With PBE0-D3(BJ)/SMD//B3LYP-D4, we obtain for the aqueous cleavage of the Si-N bond of Si(NHSiH3)(OH)2-NHSiH3 (a cluster model of silicon nitride) by F⁻ (3 further explicit waters, etchant at 1 mol/L, associative path) (remark: this method missed its lab check; ωB97M-V's Si-N barriers are far below those from measured etch rates) a Gibbs energy barrier at 25 °C (largest rise from the reactants or any minimum reached first) of 64.1 kJ/mol and a log10 of the Eyring rate per bond in s⁻¹ (25 °C, 1 mol/L of etchant) of 1.6.
With PBE0-D3(BJ)/SMD//B3LYP-D4, we obtain for F⁻-mediated aqueous Si–N bond hydrolysis in the Si(NH₂)₂F-NHSiH₃ cluster model of SiN_x (microsolvated by 3 additional waters, etchant at 1 mol L⁻¹, second alternative to the lowest-energy path found, associative mechanism) (remark: this method missed its lab check; ωB97M-V's Si-N barriers are far below those from measured etch rates) a Gibbs energy barrier at 25 °C (largest rise from the reactants or any minimum reached first) of 66.9 kJ/mol.
Calculations on aqueous-phase oxidation of the silicon–hydrogen bond in SiHF₂-H by peroxyacetic acid (3 additional explicit water molecules, 1 M etchant, stepwise oxidation) with LC-ωPBE-D3(BJ)/SMD//B3LYP-D4 (remark: this method missed its lab check) yield a Gibbs energy barrier at 25 °C (largest rise from the reactants or any minimum reached first) of 95.7 kJ/mol and a log10 of the Eyring rate per bond in s⁻¹ (25 °C, 1 mol/L of etchant) of -4.0.
Calculations on the aqueous cleavage of the Si-N bond of Si(OH)3-N(SiH3)2 (a cluster model of silicon nitride) by HF2⁻ (3 further explicit waters, etchant at 1 mol/L, associative path) with DLPNO-CCSD(T)/CBS//B3LYP-D4 plus ωB97M-V/SMD solvation (remark: this method missed its lab check; ωB97M-V's Si-N barriers are far below those from measured etch rates) yield a Gibbs energy barrier at 25 °C (largest rise from the reactants or any minimum reached first) of 75.5 kJ/mol and a log10 of the Eyring rate per bond in s⁻¹ (25 °C, 1 mol/L of etchant) of -0.4.
Calculations on the aqueous cleavage of the Si-Si bond of SiF-Si under the dimer of a nine-atom cage cut from Si(100) and capped with H (a cluster model of silicon) by HF (3 further explicit waters, etchant at 1 mol/L, an alternative to the lowest path found, associative path) with ωB97M-V/C-PCM//B3LYP-D4 (remark: this method missed its lab check; the vibrations don't confirm a saddle) yield a Gibbs energy barrier at 25 °C (largest rise from the reactants or any minimum reached first) of 99.0 kJ/mol.
With r²SCAN-D4/SMD//B3LYP-D4, we obtain for the aqueous cleavage of the Si-O bond of Si(OSiH3)3-OH (a cluster model of SiO2) by water (helped by H3PO4) (3 further explicit waters, etchant at 1 mol/L, associative path) (remark: this method missed its lab check) a Gibbs energy barrier at 25 °C (largest rise from the reactants or any minimum reached first) of 66.5 kJ/mol and a log10 of the Eyring rate per bond in s⁻¹ (25 °C, 1 mol/L of etchant) of 1.1.
With DLPNO-CCSD(T)/CBS//B3LYP-D4 plus ωB97M-V/SMD solvation, we obtain for the aqueous cleavage of the Al-N bond of [Al(OH)3-NH2]⁻ (a cluster model of AlN in an alkali) by HF2⁻ (3 further explicit waters, etchant at 1 mol/L, a path on which the metal first binds the new group) (remark: this method missed its lab check; continuum solvation is poor at so high a charge; the metal has fewer neighbors than in many solids, so may react far more easily than its film; the metal may hold too few waters; ωB97M-V's barriers on metals are below measured ones) a Gibbs energy barrier at 25 °C (largest rise from the reactants or any minimum reached first) of 14.7 kJ/mol and a log10 of the Eyring rate per bond in s⁻¹ (25 °C, 1 mol/L of etchant) of 10.2.
Calculations on the aqueous cleavage of the Si-N bond of Si(OPO(OH)2)(OH)2-NHSiH3 (a cluster model of nitride in phosphoric acid) by water (3 further explicit waters, in pure water, associative path) with ωB97M-V/C-PCM//B3LYP-D4 (remark: this method missed its lab check; ωB97M-V's Si-N barriers are far below those from measured etch rates) yield a Gibbs energy barrier at 25 °C (largest rise from the reactants or any minimum reached first) of 34.7 kJ/mol and a log10 of the Eyring rate per bond in s⁻¹ (25 °C, in pure water) of 6.7.
Calculations on HF₂⁻-mediated Si–O cleavage of SiF₃-OGe(OH)₃, a cluster model of oxidized SiGe, in aqueous solution (microsolvated by 3 additional waters, etchant at 1 mol L⁻¹, second alternative to the lowest-energy path found, associative mechanism) with r²SCAN-D4/SMD//B3LYP-D4 (remark: this method missed its lab check; rough, as a constrained structure stands in for a saddle) yield a Gibbs energy barrier at 25 °C (largest rise from the reactants or any minimum reached first) of 28.9 kJ/mol.
With LC-ωPBE-D3(BJ)/SMD//B3LYP-D4, we obtain for the aqueous-phase attack of the OH⁻ ion that cleaves the Si–N bond of Si(NH₂)₂F-NHSiH₃ (a cluster representing silicon nitride) (with 3 extra explicit water molecules and 1 M etchant, via an associative route) (remark: this method missed its lab check; ωB97M-V's Si-N barriers are far below those from measured etch rates) a Gibbs energy barrier at 25 °C (largest rise from the reactants or any minimum reached first) of 57.3 kJ/mol and a log10 of the Eyring rate per bond in s⁻¹ (25 °C, 1 mol/L of etchant) of 2.8.
With ωB97M-V/C-PCM//B3LYP-D4, we obtain for the aqueous cleavage of the Si-O bond of Si(CH2Cl)(OH)2-OSiH3 (a cluster model of a low-k film or a silane's monolayer) by HF with H3O⁺ (3 additional explicit water molecules, 1 M preassociated etchant, associative pathway) (remark: this method missed its lab check) a Gibbs energy barrier at 25 °C (largest rise from the reactants or any minimum reached first) of 78.5 kJ/mol and a log10 of the Eyring rate per bond in s⁻¹ (25 °C, 1 mol/L of preassociated etchant) of -1.0.
Calculations on the aqueous cleavage of the Si-O bond of Si(OPO(OH)2)(OSiH3)2-OSiH3 (a cluster model of SiO2) by water (3 further explicit waters, in pure water, associative path) with ωB97M-V/SMD//B3LYP-D4 (remark: this method missed its lab check) yield a Gibbs energy barrier at 25 °C (largest rise from the reactants or any minimum reached first) of 60.6 kJ/mol and a log10 of the Eyring rate per bond in s⁻¹ (25 °C, in pure water) of 2.2.